formula, symmetry, system, functional, remark, stretching force constant between H and Zn (the nearest Zn) [eV/Å²], stretching force constant between H and Zn (the 2nd nearest Zn) [eV/Å²], stretching force constant between H and Zn (the 3rd to 4th nearest Zn) [eV/Å²], stretching force constant between H and Te (the 2 nearest Te) [eV/Å²], stretching force constant between H and Te (the 3rd to 4th nearest Te) [eV/Å²], stretching force constant between H and Te (the 5th nearest Te) [eV/Å²]
ZnTe, F-43m, "interstitial H, charge -1", HSE06, "rough, as an atom is too loosely held to be harmonic", 3.7, 3.3, -0.1, 1.0, 0.9, 1.3